r2SCAN on r2SCAN+rVV10 geometries predicts that the adsorbed product of the step O-H* + O-AlMeCl* → (O)2AlCl* + CH4 (earlier: AlMe2Cl monomer binds at O-H and loses Me as CH4) on amorphous SiO2 with 4.1 OH per nm² (coverage 0.69 per nm²) (remark: one small patch, and a learned potential made the glass; the surface is metastable, as it has a lower form; the product may have lower forms) has a ΔE_vac (adsorbate-covered minus adsorbate-free surface) of 0.41 eV.
r2SCAN on r2SCAN+rVV10 geometries predicts that the adsorbed product of the step O-H* + MoF6 → O-MoF5* + HF on hydroxylated m-HfO2(-111) with terminal and bridging OH coverages of 2.3 and 2.3 nm⁻² (surface coverage 0.76 nm⁻²) (remark: the product may have lower forms) has a ΔE_vac (adsorbate-covered minus adsorbate-free surface) of 0.81 eV.
r2SCAN on r2SCAN+rVV10 geometries predicts that intact adsorbed thiophene on amorphous Al2O3 with 7.2 OH per nm² (coverage 0.90 per nm²) (remark: one small patch, and a learned potential made the glass; the surface is metastable, as it has a lower form; a bond of the surface opens) has a ΔE_vac (adsorbate-covered minus adsorbate-free surface) of -0.01 eV.
r2SCAN on r2SCAN+rVV10 geometries predicts that the adsorbed product of the step Si-H* + SiH3(NiPr2) → Si-SiH3* + HNiPr2 on (2×1)-reconstructed Si(100) surface with each dimer atom capped by one H (surface coverage 0.85 nm⁻²) (remark: the product may have lower forms) has a ΔE_vac (adsorbate-covered minus adsorbate-free surface) of 0.01 eV.
r2SCAN on r2SCAN+rVV10 geometries gives the adsorbed product of the step N-H* + B2H6 → N-B2H5* + H2 on β-Si3N4(0001) with 6.0 NH2 and 6.0 NH per nm² (coverage 0.67 per nm²) (remark: the product may have lower forms) a ΔE_vac (adsorbate-covered minus adsorbate-free surface) of 0.54 eV.